α-silicon nitride, Ba dopant on a Si site (Ba<sub>Si</sub>), site 6c at 0.08 0.51 0 / r2SCAN with HSE06 band edges (remark: further charges may be stable) / zero phonon line (electron capture at charge -1) 2.94 eV / relaxation energy (electron capture at charge -1) 0.91 eV / mean phonon energy (electron capture at charge -1) 90 meV / lower bound on the Huang Rhys factor (electron capture at charge -1) 10.2 / classical barrier to nonradiative capture (electron capture at charge -1) 1.12 eV / emission peak if radiative (electron capture at charge -1) 2.02 eV